First-principles data

## solid phase of Co(SiF3)(CO)4, molecular crystal, space group Cmce, 4 formula units per primitive cell
rev-vdW-DF2 results
remark: this method missed its lab check on differences between like compounds; melting and decomposition are ignored; this method overstates metal-organics' vapor pressures, on average over tenfold; this functional's sublimation energies depend on the pseudopotentials
log10 of the vapor pressure in Pa (-75 °C): -0.7
log10 of the vapor pressure in Pa (-25 °C): 2.5
log10 of the vapor pressure in Pa (25 °C): 4.6
sublimation temperature at a vapor pressure of 1 Torr: 241 K

## InGaZnO4 in the amorphous state, O atom (bonded to 2 In and 1 Ga; 3.63 Å from the defect) at an O vacancy holding two H (charge +2; as one H on metal and a hydroxyl; the missing O was bonded to 2 Ga and 1 Zn; nearest metals Ga at 2.0 Å, Zn at 2.1 Å, Ga at 2.5 Å, Ga at 3.1 Å and In at 3.4 Å)
DFT-r2SCAN results
remark: not checked against measurements; a learned potential made the glass; without the cell's charged background, about 0.2 eV higher per unit of positive charge; with the core hole its sign may differ
initial-state O 1s binding-energy shift (relative to its element's mean in the defect-free film): -0.21 eV
initial-state O 1s binding-energy shift (relative to the same atom without the defect): 0.05 eV

## amorphous SiO2 after drying, with 1.4 free OH/nm² and exposed, strained Si centers, N atom (bonded to 2 C and Hf; accepting an H bond from O) of intact adsorbed Hf(NEtMe)4, adsorption density 0.69 nm⁻²
r²SCAN on r²SCAN+rVV10 geometries results
remark: one small patch, and a learned potential made the glass; the surface is metastable, as it has a lower form; at best metastable, as a reacted form is lower
Bader charge of N (ground state): -1.29 e
Bader charge of N (with the core hole, counting its charge): -1.19 e
adsorbate's gain of Bader electrons with the core hole (which overstates the charge transfer): 0.11

## Si(100)-(2×1), with one H on each dimer atom, Si3H8 adsorbed, 1.18 nm² cell
transition-state theory on ωB97M-V//r²SCAN+rVV10 results
remark: not checked against measurements
log10 of the rate constant of molecular desorption in s⁻¹ (150 °C): 10.9
log10 of the rate constant of molecular desorption in s⁻¹ (250 °C): 12.0
log10 of the rate constant of molecular desorption in s⁻¹ (350 °C): 12.8